## α-silicon nitride, Au interstitial, using elemental reference phases for the atomic chemical potentials
rev-vdW-DF2 with HSE06 band edges results
remark: a lower state may be missing; not checked against measurements
formation energy with Fermi level in mid gap: 3.85 eV
most stable charge with Fermi level in mid gap: 1 e